r2SCAN+rVV10 gives In4S3 (Pnnm) a V/N of 25 Å³/atom.

r2SCAN+U predicts that K2InMoF6 (Pmmn, No. 59) has a V/N of 20 Å³/atom.

r2SCAN meta-GGA predicts that ScFeGe (Pnma) has a V/N of 16 Å³/atom.

r2SCAN meta-GGA gives Pd4CuAu3 (I4/mmm, No. 139) a V/N of 15 Å³/atom.

r2SCAN meta-GGA gives Cs3Ag2CdF9 (P-3m1, No. 164) a V/N of 18 Å³/atom.

r2SCAN+rVV10 predicts that Ra4IrI4 (C2/m, No. 12) has a V/N of 47 Å³/atom.

r2SCAN+rVV10 gives Ba3Zn2Sb2As2 (C2/m) a V/N of 30 Å³/atom.

r2SCAN+rVV10 gives C12H14FeN2O2S2 (P-1) a V/N of 10 Å³/atom.

r2SCAN meta-GGA gives ScGeSe (P4/nmm) a V/N of 20 Å³/atom.

r2SCAN+rVV10 gives K2TiSb2Se6 (C2/m, No. 12) a V/N of 29 Å³/atom.

r2SCAN meta-GGA predicts that La7Zn (Fm-3m, No. 225) has a V/N of 33 Å³/atom.

r2SCAN meta-GGA predicts that ScZn8 (I4/mmm, No. 139) has a V/N of 15 Å³/atom.

r2SCAN meta-GGA predicts that Cu5Zn4 (I4/mmm, No. 139) has a V/N of 12 Å³/atom.

r2SCAN meta-GGA predicts that CaNi3Ga2 (P6/mmm) has a V/N of 15 Å³/atom.

r2SCAN meta-GGA predicts that HPTeO5 (P-1, No. 2) has a V/N of 13 Å³/atom.

r2SCAN meta-GGA gives SrAg8Se6 (R-3, No. 148) a V/N of 22 Å³/atom.

r2SCAN+rVV10 gives K2AcPaTe4 (P2/m) a V/N of 38 Å³/atom.

r2SCAN meta-GGA predicts that In6PuO12 (R-3, No. 148) has a V/N of 13 Å³/atom.

r2SCAN+U+rVV10 gives CsInVBr6 (P312, No. 149) a V/N of 37 Å³/atom.

r2SCAN+rVV10 predicts that K2PbI2F2 (I4/mmm) has a V/N of 30 Å³/atom.

r2SCAN+U+rVV10 gives RbTl2VBr6 (R-3, No. 148) a V/N of 34 Å³/atom.

r2SCAN meta-GGA gives LuCoSi (Pnma, No. 62) a V/N of 16 Å³/atom.

r2SCAN meta-GGA gives Li3MnV2Se6 (C2/m, No. 12) a V/N of 19 Å³/atom.

r2SCAN+rVV10 gives RbCe2CuTe4 (Cmcm, No. 63) a V/N of 34 Å³/atom.